Computed values

| Compound | Space group | Case | Theory | Remark | Highest optical phonon frequency at Γ [cm^-1] |
|---|---|---|---|---|---|
| ScLu2AlO6 | P-6m2 | - | MACE-MPA-0+D3(BJ) (machine-learned potential) | without LO-TO splitting | 806 |
| HfIrSi2 | Pmma | - | PET-OMat-S (machine-learned potential) | without LO-TO splitting | 400 |
| ordered Hf0.5Ti0.5O2 | P-421m | - | DFT (PBEsol) | without LO-TO splitting | 801 |
| matlockite-type SrFCl | P4/nmm | - | r2SCAN+D3(BJ) | without LO-TO splitting | 319 |
| ordered Ta0.5Nb0.5Ir | P4/mmm | (001) in-plane biaxial strain of +1.6%, no out-of-plane cell relaxation | DFT (PBEsol) | without LO-TO splitting | 215 |
| CsInI4 | Cmmm | - | PET-MAD-S 1.6 (machine-learned potential) | without LO-TO splitting | 171 |
| ordered Zn0.5Hg0.5S0.5Te0.5 | Pmm2 | under +3% shear between [100] and [001] | DFT (PBEsol) | without LO-TO splitting | 243 |
| SnSe | - | 2D sheet | SevenNet-0 (machine-learned potential) | without LO-TO splitting | 146 |